α-alumina (#167), interstitial Ni, charge +3, spin 1/2, about Ci symmetry, nucleus: O with 1 Ni at 1.85 Å and 4 Al at 1.91 to 2.17 Å, 1.85 Å from the atom with the most spin, mean of 2 alike
functional: r2SCAN on HSE06 geometries
quadrupole coupling eQVzz/h of ¹⁷O: -4.70 MHz
net spin on the atom (in its Voronoi cell): -0.004 electrons